Calculated properties

DFT (LDA) run on Li2SrSnTe2Se2 (No. 42) finished: alloy formation enthalpy from the I-42m parent compounds Li2SrSnSe4 and Li2SrSnTe4 = 11.29 meV/atom